First-principles data

hybrid DFT (HSE06) gives a pair made of Ge on the La site and Ge on the La site in hexagonal La₂O₃ (charge -1, spin 1/2, about C1 symmetry, nucleus: La with 7 O at 2.33 to 2.88 Å, 3.81 Å from the atom with the most spin) (remark: this charge is never the stable one; the isotropic part lacks core polarization) an eigenvalue of the ¹³⁹La hyperfine interaction tensor with the smallest absolute value of 42.2 MHz, an intermediate-magnitude principal value of the ¹³⁹La hyperfine tensor of 42.5 MHz and a largest-magnitude principal value of the ¹³⁹La hyperfine tensor of 51.3 MHz.